Computed values

[DFT (r2SCAN)] Ti2CrTe4 in C2/m, no. 12, (110) surface, 7.2 Å thick: theoretical energy band gap = 0.0 eV
[hybrid DFT (HSE06)] Sn3ZnZr5 in P63/mcm, no. 193, Ga substituting for Zn (Ga_Zn), 1 out of 4: substitution energy = -1.0 eV
[DFT (LDA)] CaPb4S5 in I4/m, Al substituting for Pb, 1 in 12: theoretical widest gap in the density of states around EF = 1.031 eV, theoretical energy separation between the highest filled and lowest empty states = 0.000 eV
[DFT-PBEsol] Ge7S3SeTe3 in P1, no. 1, neutral S self-interstitial (S_i), simulation box of 70 atoms: largest host-atom relaxation distance = 1.002 Å
[DFT-PBEsol] Al2La2Se in R-3m, no. 166: formation energy = -1.1 eV atom⁻¹
[HSE12s] GaPt2Si in P21/m, no. 11, neutral Ga on the Si site (Ga_Si), simulation box of 32 atoms: N(E) within ~0.4 eV of EF = 0.182 states/eV per atom
[DFT-PBEsol] NbTa10, (001) slab, approx. thickness: 7 Å, orientation: {510} (parent cubic basis), substitution: W for outermost Ta: mean nearest-neighbor separation = 2.667 Å, geometric thickness (center to center of the outermost atoms) = 5.764 Å, nearest-neighbour separation between a substitutional atom and the host film = 2.610 Å
[HSE12s+SOC] AlIn4P2Sb3 in C2, no. 5, (100) surface, 14.6 Å thick: VBM depth below vacuum = 4.5 eV
[hybrid DFT (HSE06)] CuNiSrSi in P-6m2, no. 187, (11-20) surface, 10.1 Å thick: N(E) within ~0.2 eV of EF = 0.449 states/eV per atom
[SevenNet-0+D3(BJ) (machine-learned potential)] TeP2O6F2 in P-3, no. 147: volume = 15 A^3/atom
[DFT (LDA)] Zr2InAl in I-4m2: N(E) within ~0.2 eV of EF = 0.585 states/eV per atom, Fermi-surface average of vF = 3.099 10⁵ m/s
[DFT-PBEsol] GaCo8Mn4Si3 in R-3m, no. 166, neutral Co vacancy (V_Co) (site 3 of 4), simulation box of 48 atoms: mean radial displacement of the defect's first coordination shell (positive outward) = -0.038 Å, largest host-atom relaxation distance = 0.126 Å